Computed values

Crystal; Space group; Functional; Result
FrNa₂AsSe₄; I4̄2m; r2SCAN; "lowest optical phonon at the zone centre (negative if imaginary) 27.85 cm⁻¹; mean electronic relative permittivity 4.111; long-wavelength refractive index (mean over directions) 2.028"
MgNi₂Zn₃; P6/mmm; HISS; lowest optical phonon at the zone centre (negative if imaginary) 45.97 cm⁻¹